Simulation summary

r2SCAN run on Ru2Sr2Si2B in C2/m finished: elastic constant C44 = 46.2 GPa, elastic constant C55 = 37.6 GPa, elastic constant C66 = 39.9 GPa, elastic constant C15 = -0.7 GPa, elastic constant C25 = 8.4 GPa, elastic constant C35 = -22.0 GPa
r2SCAN run on CaBaGe in P4/nmm finished: elastic constant C11 = 62.1 GPa, elastic constant C12 = 5.5 GPa, elastic constant C13 = 23.2 GPa, elastic constant C33 = 57.2 GPa, elastic constant C44 = 12.2 GPa, elastic constant C66 = 23.9 GPa